crystal & case & method & remark & reaction energy with the adsorbed products as the final state [eV] \\
\hline
Ru(0001) with 8.9×10¹⁴ cm⁻² F adsorbed on the terrace & etch step *RuOF2 + *F → RuOF3(g) (the Ru is an adatom, and takes F from the terrace), 1.01 nm² cell & rev-vdW-DF2//r²SCAN+rVV10 & not checked against measurements & -0.22 \\